Computed values

We ran r²SCAN on NdNi2Sn2 (P4/nmm, #129) and found that its density of electronic states at εF is 0.57 per eV per atom.

We ran r²SCAN on NaBaGaS3 (Pnma, #62) and found that its electron effective mass m* is 0.67 m₀.

We ran r²SCAN on Sc5ZrAg4 (P4/mmm) and found that its imaginary part of the interband dielectric function at 3 eV is 9.1 and its imaginary part of the interband dielectric function at 5 eV is 5.0.

When K2USnSe4 (P2/m, #10) is calculated with HSE, the computed direct gap Eg^dir is 1.72 eV.

When Au3In2Sb2 (C2/m) is calculated with r²SCAN, the volume is 24 Å³ per atom.

We ran r²SCAN+rVV10 on W2SeS3 (P-6m2, #187) and found that its bulk elastic modulus is 58 GPa.

We ran r²SCAN+rVV10 on Sr2AgAuSb2 (P-6m2, #187) and found that its imaginary part of the interband dielectric function at 0.5 eV is 9.3, its imaginary part of the interband dielectric function at 0.75 eV is 4.9, its imaginary part of the interband dielectric function at 1 eV is 4.8, its imaginary part of the interband dielectric function at 1.25 eV is 4.6, its imaginary part of the interband dielectric function at 1.5 eV is 4.8 and its imaginary part of the interband dielectric function at 2 eV is 16.

When In2CrBr8 (C2/m, #12) is calculated with r²SCAN+U+rVV10, the hole effective mass along a is 3.6 m₀ and the hole effective mass along b is 15 m₀.

When C4H12AlF5N10 (Fdd2, #43) is calculated with r²SCAN+rVV10, the electron effective mass m* is 7.80 m₀.

We ran r²SCAN+rVV10 on CsLiHfSe3 (P2_1/m, #11) and found that its ⟨q_Bader⟩(Cs) is 0.80 e, its ⟨q_Bader⟩(Li) is 0.86 e, its ⟨q_Bader⟩(Hf) is 2.12 e and its ⟨q_Bader⟩(Se) is -1.26 e.

When Cs6AuH3F2 (C2/m, #12) is calculated with r²SCAN+rVV10, the energy above the hull (EAH) is 54 meV atom⁻¹, the cohesive energy is 2.56 eV/atom, the crystallographic density Dx is 4.54 g/cm^3 and the E_form (SOC) is -1.113 eV/atom.

When Ra2H2Po (I4/mmm, #139) is calculated with HSE, the computed direct gap Eg^dir is 2.25 eV, the computed band gap in the presence of spin-orbit coupling is 1.49 eV and the computed minimum direct band gap with spin-orbit coupling is 1.52 eV.

We ran r²SCAN on Ti3Te (P21/m) and found that its intraband plasma frequency is 2.08 eV, its rms Fermi velocity ⟨v_F²⟩^(1/2) is 2.24 ×10⁵ m/s, its resistivity–mean free path product (ρλ) is 26.5 ×10⁻¹⁶ Ω m², its minimum plasma frequency is 1.56 eV, its maximum plasma frequency is 2.40 eV and its ρλ along the most favorable axis is 20.2 ×10⁻¹⁶ Ω m².

When CrV3O9 (C2/c) is calculated with r²SCAN+U shifted to the HSE06 gap, the nb(589 nm) is 2.17, the n (λ = 589 nm, E at 22° to c) is 2.18 and the index of refraction at 589 nm along a principal axis tilted 58° from a is 2.20.

When PrZr2F11 (Ibam, #72) is calculated with r²SCAN, the hole effective mass along b is 7.7 m₀, the hole effective mass along a is 12 m₀ and the effective mass of holes in the c direction is 15 m₀.

We ran r²SCAN+rVV10 on AuSe3 (Pnma, #62) and found that its resistivity–mean free path product along the worst axis is 144 ×10⁻¹⁶ Ω m².

We ran r²SCAN+rVV10 on Rb2Tl2Br5 (Ima2, #46) and found that its nearest-neighbour Tl–Br distance is 2.84 angstrom and its nearest-neighbour Rb–Br distance is 3.43 angstrom.

We ran r²SCAN+rVV10 on La8As4PSe3 (R-3m, #166) and found that its reflectance at 450 nm is 28 %, its reflectance at 550 nm is 29 %, its reflectance at 633 nm is 25 % and its reflectance at 650 nm is 24 %.

When Tl3PS4 (Pnma, #62) is calculated with r²SCAN+rVV10, the C11 is 35.4 GPa, the C12 is 17.5 GPa, the C13 is 16.6 GPa, the C22 is 32.4 GPa, the C23 is 17.6 GPa and the C33 is 39.5 GPa.

When Na2AgCuCl4 (Pmn2_1, #31) is calculated with r²SCAN+rVV10, the ΔEf is -1.3 eV/atom.

When TiAgB (R3m, #160) is calculated with r²SCAN, the computed band gap is 0.0 eV.

When Sr2EuMoO6 (P2_1/c, #14) is calculated with r²SCAN, the nearest-neighbour Mo–O distance is 1.94 angstrom, the nearest-neighbour Eu–O distance is 2.34 angstrom and the nearest-neighbour Sr–O distance is 2.50 angstrom.

We ran r²SCAN + spin-orbit coupling on Ca10O(PO4)6 (P-6) and found that its r²SCAN energy gap with spin-orbit interaction is 3.49 eV.

We ran r²SCAN on V3CoRh6 (P2_1/m, #11) and found that its spontaneous magnetization is 0.009 T and its spin polarisation P(EF) is 14 %.

When Pb5CdBr12 (C2/m, #12) is calculated with r²SCAN+rVV10, the volume is 34 Å³ per atom.

We ran r²SCAN on CaRh2GaSi (I4mm, #107) and found that its shear modulus is 58.8 GPa, its E-modulus is 150 GPa, its Poisson ratio is 0.28, its crystallographic density Dx is 6.57 g/cm^3, its bulk modulus is 112 GPa and its elastic anisotropy index Aᵁ is 0.33.

When AgIn4SbSe8 (R3m, #160) is calculated with r²SCAN+rVV10, the ⟨q_Bader⟩(Ag) is 0.36 e, the ⟨q_Bader⟩(In) is 1.23 e, the ⟨q_Bader⟩(Sb) is 1.07 e and the ⟨q_Bader⟩(Se) is -0.80 e.

When Gd2Tl (P63/mmc) is calculated with r²SCAN (remark: metallic, and in good metals electrons carry most of the heat), the bulk modulus divided by modulus of rigidity is 2.02, the vl is 3.01 km s⁻¹, the transverse speed of sound is 1.64 km s⁻¹, the average acoustic velocity is 1.83 km s⁻¹, the Debye temperature θD is 177 K and the amorphous limit of the lattice thermal conductivity is 0.37 W/(m·K).

When Sr2MgZn3Al4 (P-4m2, #115) is calculated with r²SCAN, the ⟨q_Bader⟩(Sr) is 1.33 e, the ⟨q_Bader⟩(Mg) is 1.40 e, the ⟨q_Bader⟩(Zn) is -1.26 e and the ⟨q_Bader⟩(Al) is -0.07 e.

We ran r²SCAN on SmMoO4Br (P-1) and found that its density of states effective mass for electrons is 1.4 m₀, its conduction-band effective DOS at 300 K is 4.2e+19 per cm³, its E_CB2 − E_CB1 is 0.30 eV, its mh* is 1.4 m₀, its hole DOS effective mass is 5.7 m₀ and its effective valence band density of states (300 K) is 3.4e+20 per cm³.

When Sr2CaPd4Sb3 (P-4m2, #115) is calculated with r²SCAN, the intraband plasma frequency is 3.34 eV, the rms Fermi velocity ⟨v_F²⟩^(1/2) is 4.82 ×10⁵ m/s, the resistivity–mean free path product (ρλ) is 22.0 ×10⁻¹⁶ Ω m², the minimum plasma frequency is 2.93 eV, the maximum plasma frequency is 3.53 eV and the ρλ along the most favorable axis is 18.4 ×10⁻¹⁶ Ω m².

We ran r²SCAN+rVV10 on TaTe2Br6 (P-1, #2) and found that its average volume of tantalum atoms by Bader partitioning is 12.2 Å^3, its average volume of tellurium atoms by Bader partitioning is 35.3 Å^3 and its average volume of bromine atoms by Bader partitioning is 35.0 Å^3.